Computed values

DFT-r2SCAN gives an O atom (bonded to 1 Ga and 2 Zn; 3.45 Å from the defect) at an O vacancy (charge +2; the missing O was bonded to 1 Ga and 2 Zn; nearest metals Zn at 2.3 Å, Ga at 2.3 Å, Ga at 3.0 Å, Zn at 3.2 Å and Ga at 3.8 Å) in amorphous InGaZnO4 with a low mass density of 5.53 g cm⁻³ (remark: such values missed their lab check; a learned potential made the glass; includes a lasting rearrangement of the glass; the sign means little, as η is near 1) a ¹⁷O quadrupole coupling C_Q (eQV_zz/h) of -5.36 MHz and a quadrupolar asymmetry of 0.91.
DFT-r2SCAN gives an O atom (of a hydroxyl; neighbours Zn at 2.06 Å (which has 4 O), Zn at 2.11 Å (4 O), In at 2.25 Å (6 O); H at 1.001 Å; 1.0 Å from the defect) at interstitial H (charge +1; as a hydroxyl; nearest metals Zn at 2.4 Å, Zn at 2.5 Å, In at 2.5 Å, Zn at 2.5 Å and Ga at 2.6 Å) in amorphous oxide with a metal composition of In:Ga:Zn = 5:1:6 (remark: such values missed their lab check; a learned potential made the glass) a ¹⁷O quadrupole coupling C_Q (eQV_zz/h) of 4.53 MHz and a quadrupolar asymmetry of 0.66.
HSE06 on r2SCAN geometries gives an O atom (bonded to 3 In and 1 Zn; 2.88 Å from the defect) at an O vacancy holding one H (charge +1; as H on metal; the missing O was bonded to 1 In, 1 Ga and 2 Zn; nearest metals Zn at 1.8 Å, Zn at 2.1 Å, In at 2.5 Å, Ga at 2.9 Å and Zn at 3.4 Å) in amorphous oxide with a metal composition of In:Ga:Zn = 4:2:3 (remark: such values missed their lab check; a learned potential made the glass; the sign means little, as η is near 1) a ¹⁷O quadrupole coupling C_Q (eQV_zz/h) of -2.47 MHz.
HSE06 on r2SCAN geometries gives an O atom (bonded to 2 Ga; 3.90 Å from the defect) at an O vacancy holding two H (charge 0; as two H on metals; the missing O was bonded to 2 Ga and 2 Zn; nearest metals Zn at 1.8 Å, Ga at 2.0 Å, Ga at 2.1 Å, Zn at 2.3 Å and Ga at 3.3 Å) in a-GaZnO (Ga:Zn = 5:1) (remark: such values missed their lab check; a learned potential made the glass) a ¹⁷O quadrupole coupling C_Q (eQV_zz/h) of 5.96 MHz.